{"compound": "Sc2SeTe2", "space_group": "R-3m, rhombohedral", "method": "LDA", "B0 [GPa]": 36}
{"compound": "YIrAl6", "space_group": "P4/mmm", "method": "LDA", "formation energy from the elements [eV per atom]": -0.48}